Simulation summary

V_O near the interface of HfO2/SiO2 on Si0.75Ge0.25(001) pseudomorphically strained to Si, 0.3 Å into the Si0.75Ge0.25 from interface 1, the upper (001) face of Si0.75Ge0.25 against SiO2, total charge 0, reaction: Si-Si + NH3 → Si-NH2 + H-Si by r2SCAN+rVV10 + transition-state theory with a kT/h prefactor (remark: one path at one site in one model; not checked against measurements) => order of magnitude, log10(k/s⁻¹), of the forward rate with zero-point vibrational energy correction at 125 °C -32.2, order of magnitude, log10(k/s⁻¹), of the forward rate with zero-point vibrational energy correction at 400 °C -13.5, zero-point-corrected log10 of the reverse reaction rate in s⁻¹ at 125 °C -3.3, zero-point-corrected log10 of the reverse reaction rate in s⁻¹ at 400 °C 3.6
the gas-phase dissociation Et2O → CH3CHOCH2CH3 + H, parent molecule: diethyl ether by ωB97M-V//ωB97X-D3(BJ) (remark: not checked against measurements) => bond dissociation energy at 0 K 3.98 eV